Computed values

Crystal  System  Functional  Remark  Result
HBr/Nb(110), clean surface  intact molecule, surface coverage 0.81 nm^-2  RPBE  the same calculation in r2SCAN+rVV10 missed its lab check; at best metastable, as a reacted form is lower in r2SCAN+rVV10  binding energy to the surface (negative if bound) -0.01 eV
wurtzite ZnO  Pd-for-Zn substitution, charge 0, spin 1, about Cs symmetry, nucleus: O with 3 Zn at 1.93 to 1.97 Å and 1 Pd at 2.13 Å, 2.13 Å from the atom with the most spin, mean of 2 alike  r²SCAN on HSE06 geometries  -  nuclear quadrupole coupling constant of ¹⁷O -0.93 MHz; Voronoi spin population of the atom 0.111 electrons